Simulation summary

GAM predicts that the point defect Si_{Al} (site 1 of 3) in Ga3Al3P5Sb (space group P3m1, No. 156) (1 out of 9) has a substitution energy of 0.9 eV. PET-OMat-S (machine-learned potential) gives the point defect Si_{Al} (site 6 of 6) in ordered AlAs0.875Sb0.125 (space group Pmm2, No. 25) (1 out of 16) a substitution energy of 1.2 eV. DFT-HSE06 predicts that the point defect Cl_{S} (site 2 of 2) in ordered CdS0.75Se0.25 (space group C2/m, No. 12) (1 out of 12) (remark: doubtful: it includes the strain energy of another functional's geometry) has a substitution energy of -0.5 eV. PET-OMat-S (machine-learned potential) predicts that the point defect In_{Zn} in SrAgZnSi2 (space group I-4m2, No. 119) (1 out of 5) has a substitution energy of 0.4 eV. DFT-PBEsol predicts that the point defect Hg_{Al} in Sr3Al2Ge4 (space group C2/m, No. 12) (1 out of 6) has a substitution energy of 0.4 eV. DFT-r2SCAN gives the point defect N_{O} in ilmenite-type cadmium metastannate (1 out of 24) a substitution energy of 4.8 eV. SevenNet-0 (machine-learned potential) predicts that the point defect P_{C} (next to 6 Zr) in Hf3Zr3C2N4 (space group P3m1, No. 156) (1 out of 6) has a substitution energy of 0.5 eV. PET-OMat-S (machine-learned potential) gives the point defect I_{Te} (site 1 of 2) in Pt4SSe5Te2 (space group P3m1, No. 156) (1 out of 6) (remark: doubtful: it includes the strain energy of another functional's geometry) a substitution energy of 0.7 eV.